Simulation summary

Calculations on Ca4TbO(BO3)3 (space group Cm) with r2SCAN yield a max. EO coefficient rij of 2.22 pm/V, a maximum n³r of 11.9 pm/V and a maximum electro-optic figure of merit n³r/ε (ε along the field) of 1.12 pm/V.

Calculations on Ni2Pt (space group C2/m) with r2SCAN (remark: In frozen waves, with the same functional and other k-points, the mode nearest to the one at 222i cm⁻¹ lies at 101, so that frequency is doubtful) yield a percent change in lattice parameter a per 1% change in volume of 0.35, a percentage b-axis strain at 1% volumetric strain of 0.31 and a percent change in lattice parameter c per 1% change in volume of 0.34.

Calculations on hole transport in SrHfTeO6 (space group P-31c) with r2SCAN+SOC yield a thermopower at 900 K for a doping level of 1e+18 cm⁻³ of 835 uV/K, a thermopower at 900 K for a doping level of 1e+19 cm⁻³ of 637 uV/K, a thermopower at 900 K for a doping level of 1e+20 cm⁻³ of 439 uV/K and a thermopower at 900 K for a doping level of 1e+21 cm⁻³ of 242 uV/K.

With r2SCAN+rVV10, we obtain for LaYSe3 (space group Pnma) a highest lattice vibrational frequency of 237 cm^-1, a highest LO phonon frequency at Γ of 237 cm^-1, an average phonon frequency ⟨ω⟩ of 131 cm^-1, a Debye temperature from the first moment of the phonon density of states of 251 K, a widest gap in the phonon density of states of 0 cm^-1 and an energy of zero-point lattice vibrations of 24.4 meV atom⁻¹.

Calculations on PtP2O6F2 (space group P-3) with r2SCAN+rVV10 yield a vibrational contribution to the free energy at 50 K of 93 meV atom⁻¹, a vibrational contribution to the free energy at 100 K of 92 meV atom⁻¹, a vibrational contribution to the free energy at 200 K of 84 meV atom⁻¹, a vibrational contribution to the free energy at 298 K of 71 meV atom⁻¹, a vibrational contribution to the free energy at 600 K of -2 meV atom⁻¹ and a vibrational contribution to the free energy at 1000 K of -149 meV atom⁻¹.

Calculations on SrAlB3O7 (space group Cmme) with r2SCAN yield a highest lattice vibrational frequency of 1384 cm^-1, a highest LO phonon frequency at Γ of 1383 cm^-1, an average phonon frequency ⟨ω⟩ of 593 cm^-1, a Debye temperature from the first moment of the phonon density of states of 1138 K, a widest gap in the phonon density of states of 10 cm^-1 and an energy of zero-point lattice vibrations of 110.3 meV atom⁻¹.

With r2SCAN, we obtain for Ho3GaS6 (space group Cmc21) a volume per atom of 22.5 Å3/atom.

With r2SCAN, we obtain for lithium monoarsenide (space group P21/c) an E_form of -0.57 eV atom⁻¹.

Calculations on n-type conduction in tungsten diphosphide (space group Cmc21) with r2SCAN+SOC (remark: The undoped crystal's own electrons and holes change the coefficient by 10 μV/K or more up to 10²¹ per cm³ at 300 K, up to 10²¹ at 600 K and up to 10²¹ at 900 K, and the second set's often at heavier doping and lower temperature too. Those values, of which some even have their sign reversed, hang on the overlap, and on giving electrons and holes the same relaxation time. r2SCAN can close a real gap. HSE06 gives these bands no gap) yield a thermopower at 900 K for a doping level of 1e+18 cm⁻³ of 0 uV/K, a thermopower at 900 K for a doping level of 1e+19 cm⁻³ of 0 uV/K, a thermopower at 900 K for a doping level of 1e+20 cm⁻³ of -1 uV/K and a thermopower at 900 K for a doping level of 1e+21 cm⁻³ of -7 uV/K.

Calculations on HfAs2 (space group Pnma) with r2SCAN yield a smallest arsenic–arsenic separation d_min of 2.56 Å and a shortest Hf–As bond length of 2.76 Å.

With r2SCAN+rVV10, we obtain for GeAsP (space group C2) (T = 600 K) a 50% thermal conductivity accumulation frequency of 38 cm^-1 and a 90% thermal conductivity accumulation frequency of 82 cm^-1.

With r2SCAN, we obtain for Rb2LiAsO4 (space group Cmc21) a vibrational contribution to the free energy at 50 K of 59 meV atom⁻¹, a vibrational contribution to the free energy at 100 K of 56 meV atom⁻¹, a vibrational contribution to the free energy at 200 K of 40 meV atom⁻¹, a vibrational contribution to the free energy at 298 K of 16 meV atom⁻¹, a vibrational contribution to the free energy at 600 K of -94 meV atom⁻¹ and a vibrational contribution to the free energy at 1000 K of -296 meV atom⁻¹.